First-principles data

Q: What does r²SCAN give for LaMg4Al2 (space group Cmmm)?
A: The lanthanum 5d occupation number per atom is 2.4, the La 5d-band center vs. E_F (occupied states) is -1.61 eV, the lanthanum 4f occupation number per atom is 0.1, the La 4f-band center vs. E_F (occupied states) is -1.10 eV, the aluminum 3p occupation number per atom is 2.9 and the Al 3p-band center vs. E_F (occupied states) is -2.02 eV.